Simulation summary

compound; case; theory; length of the bond between Zn and the ring N of the ligand [Å]; Zn–O(hydroxide) bond distance [Å]; length of the shortest Zn–OH₂ bond [Å]; largest Zn–O_w bond distance [Å]
aqueous [Zn(C3H4N2)(OH)(H2O)3]⁺ ion; "trigonal bipyramidal, singlet, ligand bound by 1 ring N, protonated at ring N; ligand, in any protonation state: imidazole"; B3LYP-D4/C-PCM with no outer waters; 2.014; 1.913; 2.114; 2.254